First-principles data

[WC] Cd2HfTiO6 (R3) (remark: doubtful: it includes the strain energy of another functional's geometry): energy of mixing from CdHfO3 and CdTiO3 in the R-3 structure = 5.384 meV/atom